Computed values

GaLa$_2$Ni in #11 by r²SCAN → bulk modulus 57 GPa
AuHfRh$_2$ in #123 by r²SCAN → bulk modulus 219 GPa